Calculated properties

Formula & Symmetry & Theory & Shear modulus [GPa] & Young's modulus E [GPa] \\
\hline
BaRuO3 & Cmcm & DFT (r2SCAN) & 73 & 187 \\
SrY4Si3O13 & P21/m & DFT (r2SCAN) & 60 & 154 \\
YSmO2Br2 & Pmma, No. 51 & DFT (r2SCAN) & 23 & 56 \\
hexagonal NiTe & - & DFT (r2SCAN) & 34 & 92 \\
SnInI3 & Pnma, No. 62 & r2SCAN+rVV10 & 6 & 16 \\
CoCd2TeO6 & P2_1/c, No. 14 & DFT (r2SCAN) & 56 & 151 \\
MoTi2Te2S4 & R-3m, No. 166 & r2SCAN+rVV10 & 29 & 70 \\
L10 PtNi & - & DFT (r2SCAN) & 100 & 263 \\
ZrNaSb & P4/nmm, No. 129 & DFT (r2SCAN) & 16 & 43 \\
Zr2Hf2CsN5 & R-3m, No. 166 & r2SCAN+rVV10 & 98 & 248 \\
HfGe2MoTe3O2F16 & C2, No. 5 & r2SCAN+rVV10 & 10 & 27 \\
SnHfO4 & P2_12_12, No. 18 & r2SCAN+rVV10 & 79 & 209 \\
IrHf2ScGeAs & Pmmn, No. 59 & DFT (r2SCAN) & 64 & 166 \\
Al3VO6 & P-1 & r2SCAN+U & 136 & 344 \\
MnGa2O4 & R-3 & r2SCAN+U & 28 & 78 \\
SnGeO3 & R-3, No. 148 & r2SCAN+rVV10 & 34 & 83 \\